DFT results

Within DFT-PBEsol, AuAgIn4 (P4/mmm) is found to have a softest optical mode frequency at q = 0 (negative if unstable) of 53.96 1/cm. NiCuZnAl (F-43m) was studied in DFT-PBEsol, where its softest optical mode frequency at q = 0 (negative if unstable) equals 156.1 1/cm. Within DFT-PBEsol, In2B2PAs3 (Cm) is found to have a softest optical mode frequency at q = 0 (negative if unstable) of 14.99 1/cm. Zr3FeN (Cmcm) was studied in PET-OMat-S (machine-learned potential), where its softest optical mode frequency at q = 0 (negative if unstable) equals 97.51 1/cm. Co5NiGa6 (Cmmm) was studied in PET-OMat-S (machine-learned potential), where its softest optical mode frequency at q = 0 (negative if unstable) equals 98.24 1/cm. CrMn2Ni (Fm-3m) was studied in PET-OMat-S (machine-learned potential), where its softest optical mode frequency at q = 0 (negative if unstable) equals 202.0 1/cm. double perovskite LiLa2NbO6 was studied in SevenNet-l3i5+D3(BJ) (machine-learned potential), where its softest optical mode frequency at q = 0 (negative if unstable) equals 65.32 1/cm. Within SevenNet-l3i5 (machine-learned potential), Ca3PdIn3Sn2 (P-62m) is found to have a softest optical mode frequency at q = 0 (negative if unstable) of 44.51 1/cm. Within PET-OMat-S (machine-learned potential), Y6SiTe3S2 (C2/m) is found to have a softest optical mode frequency at q = 0 (negative if unstable) of 75.43 1/cm. Mg2GaAl2 (P2/m) was studied in DFT-PBEsol, where its softest optical mode frequency at q = 0 (negative if unstable) equals 69.85 1/cm. RuCu5 (C2/m) was studied in DFT-PBEsol, where its softest optical mode frequency at q = 0 (negative if unstable) equals 107.5 1/cm. VWMo2Si8 (Cmm2) was studied in PET-OMat-S (machine-learned potential), where its softest optical mode frequency at q = 0 (negative if unstable) equals 120.0 1/cm. Within DFT-PBEsol, Ni3AuZn2 (P4/mmm) is found to have a softest optical mode frequency at q = 0 (negative if unstable) of 92.01 1/cm. Within DFT-PBEsol, Hf2Ti4In2C (I4/mmm) is found to have a softest optical mode frequency at q = 0 (negative if unstable) of -78.85 1/cm. Within DFT (r2SCAN), Co4NiIn5 (P4/mmm) (remark: doubtful) is found to have a softest optical mode frequency at q = 0 (negative if unstable) of 58.82 1/cm. InSbSe (Pm) was studied in rVV10, where its softest optical mode frequency at q = 0 (negative if unstable) equals 31.11 1/cm.